DFT results

crystal, system, functional, remark, result
uncovered (111) face of CoSi₂ with a terminal silicon–cobalt–silicon trilayer, "surface Si atom (bonded to 3 Co and 3 Si, and to Cl of the adsorbate; 0.1 Å below the adsorbate-free surface's top heavy atom) beside reacted GaCl3 (split into Cl2Ga (on Co and Si) and Cl (on Co and Si)), θ = 0.91 nm⁻²", RPBE ΔSCF on r2SCAN+rVV10 geometries, "its lab check passed, but had no case like this; other products may be lower", "Si 2p3/2 BE (vs. EF, one-point calibration to experiment) 99.56 eV; silicon 2p3/2 core-electron binding energy shift (ΔCEBE) from the same level in the substrate 0.06 eV"
clean W(110), "Si atom (in SiH; bonded to H, and to 4 W of the surface) of the adsorbed product of the step SiH2* → SiH* + H* (earlier: SiH4 dissociates at its bond to H, then the fragment gives H to the face), θ = 0.88 nm⁻²", PBEsol ΔSCF on r2SCAN+rVV10 geometries, "its lab check passed, but had no case like this; the product may have lower forms", "Si 2p3/2 BE (vs. EF, one-point calibration to experiment) 98.84 eV"
"bare cubic TaN(100), distorted", "Si atom (in C3H9Si; bonded to 3 C, and to N of the surface) of reacted SiMe3(OMe) (split into C3H9Si (on N) and CH3O (on Ta)), coverage 0.65 per nm²", PBEsol ΔSCF on r2SCAN+rVV10 geometries, "its lab check passed, but had no case like this; the thin slab distorts; the surface is metastable, as it has a lower form; the slab is probably too thin, so it may be 0.4 eV off; other products may be lower", "Si 2p3/2 BE (vs. EF, one-point calibration to experiment) 101.24 eV"
β-Si₃N₄ (0001) surface without adsorbates, "surface Si atom (bonded to 3 N, and to O of the adsorbate; 0.2 Å below the adsorbate-free surface's top heavy atom) beside intact adsorbed Ti(OiPr)4, θ = 0.67 nm⁻²", r2SCAN ΔSCF on r2SCAN+rVV10 geometries, "its lab check passed, but had no case like this; the surface is metastable, as it has a lower form", "EB(Si 2p3/2) (adsorbate-free surface E_vac = 0, calibrated to one experimental line) 107.08 eV; silicon 2p3/2 core-electron binding energy shift (ΔCEBE) from the same level in the substrate 0.27 eV; ΔBE_initial(Si 2p3/2) vs. substrate peak 0.23 eV; ΔBE_final(Si 2p3/2) vs. substrate peak 0.04 eV"
"dried amorphous SiO2, with strained, exposed Si and 1.4 free OH per nm²", "surface Si atom (bonded to 4 O, and to C of the adsorbate; 1.4 Å below the adsorbate-free surface's top heavy atom) beside intact adsorbed (benzene)(1,3-cyclohexadiene)ruthenium, coverage 0.69 per nm²", r2SCAN ΔSCF on r2SCAN+rVV10 geometries, "its lab check passed, but had no case like this; one small patch, and a learned potential made the glass; the surface is metastable, as it has a lower form", "EB(Si 2p3/2) (adsorbate-free surface E_vac = 0, calibrated to one experimental line) 108.26 eV; silicon 2p3/2 core-electron binding energy shift (ΔCEBE) from the same level in the substrate -0.55 eV; ΔBE_initial(Si 2p3/2) vs. substrate peak 0.06 eV; ΔBE_final(Si 2p3/2) vs. substrate peak -0.61 eV"
bare β-Ga2O3(010), "Si atom (bonded to 3 C and N) of intact adsorbed SiMe3(NMe2), coverage 0.73 per nm²", r2SCAN ΔSCF on r2SCAN+rVV10 geometries, "its lab check passed, but had no case like this; the surface is metastable, as it has a lower form", "EB(Si 2p3/2) (adsorbate-free surface E_vac = 0, calibrated to one experimental line) 106.92 eV"
fluorine-terminated m-HfO₂(001) with a bridging F density of 7.6 nm⁻², "Si atom (bonded to 3 C and Cl) of intact adsorbed SiMe3Cl, θ = 0.95 nm⁻²", PBEsol ΔSCF on r2SCAN+rVV10 geometries, "its lab check passed, but had no case like this; one of several forms of this termination; the surface is metastable, as it has a lower form; at best metastable, as a reacted form is lower", "EB(Si 2p3/2) (adsorbate-free surface E_vac = 0, calibrated to one experimental line) 107.07 eV"
clean InP(110), "Si atom (bonded to N and 3 C; one of 2 alike) of intact adsorbed SiMe3(NHSiMe3), θ = 0.68 nm⁻²", PBEsol ΔSCF on r2SCAN+rVV10 geometries, "its lab check passed, but had no case like this", "EB(Si 2p3/2) (adsorbate-free surface E_vac = 0, calibrated to one experimental line) 106.01 eV"
clean Ta(110), "Si atom (in ClSi; bonded to Cl, and to 4 Ta of the surface) of reacted SiHCl3 (split into ClSi (on Ta), H (on Ta) and 2 × Cl (on Ta)), θ = 0.81 nm⁻²", PBEsol ΔSCF on r2SCAN+rVV10 geometries, "its lab check passed, but had no case like this; other products may be lower", "Si 2p3/2 BE (vs. EF, one-point calibration to experiment) 99.12 eV"
Si(100)-(2×1) slab with one NH₂ at the same end of every dimer in a row and one H at the opposite end, "surface Si atom (bonded to H and 2 Si, and to F of the adsorbate; 1.6 Å below the adsorbate-free surface's top heavy atom) beside reacted SF6 (split into F4S (with no bond to the surface) and 2 × F (on Si)), θ = 0.85 nm⁻²", PBEsol ΔSCF on r2SCAN+rVV10 geometries, "its lab check passed, but had no case like this; other products may be lower", "EB(Si 2p3/2) (adsorbate-free surface E_vac = 0, calibrated to one experimental line) 104.64 eV; silicon 2p3/2 core-electron binding energy shift (ΔCEBE) from the same level in the substrate 1.25 eV"
"bare Si0.5Ge0.5(100), with buckled dimers (p(2×2))", "surface Si atom (bonded to Si and Ge, and to 2 O of the adsorbate; 0.8 Å below the adsorbate-free surface's top heavy atom) beside reacted RuO4 (split into ORu (on Ge and Si), 2 × O (on Ge and Si) and O (on Si)), coverage 0.82 per nm²", HSE06 ΔSCF on r2SCAN+rVV10 geometries, "its lab check passed, but had no case like this; one random arrangement of the alloy; other products may be lower", "EB(Si 2p3/2) (adsorbate-free surface E_vac = 0, calibrated to one experimental line) 104.66 eV; silicon 2p3/2 core-electron binding energy shift (ΔCEBE) from the same level in the substrate 0.44 eV"
clean TiN(100), "Si atom (in Cl3Si; bonded to 3 Cl, and to Ti of the surface) of the adsorbed product of the step SiCl3* → SiCl2* + Cl* (earlier: Si2Cl6 dissociates at its bond to SiCl3; SiCl3 = trichlorosilyl), θ = 0.86 nm⁻²", RPBE ΔSCF on r2SCAN+rVV10 geometries, "its lab check passed, but had no case like this; the program warned about the relaxation's electronic state; the product may have lower forms", "Si 2p3/2 BE (vs. EF, one-point calibration to experiment) 101.77 eV"